We ran DFT-PBEsol on Sc2InAlN4 (P2/m) and found that its compression modulus is 212 GPa. When the W-Al compound W₂Al (I4/mcm) is calculated with MACE-MPA-0 (machine-learned potential), the atomic volume is 15.2 Å³/atom. We ran r2SCAN+D3(BJ) on ordered WReS₃.₅Se₀.₅ (P3m1) and found that its wavenumber of the lowest-lying optical phonon at the Brillouin zone centre (negative if imaginary) is 17.57 cm^-1. We ran DFT-HSE06 on the zirconium tungsten tin selenide ZrWSn₂Se₈ (C2/m) and found that its N(E) within ~0.4 eV of E_F is 0.321 states/eV per atom.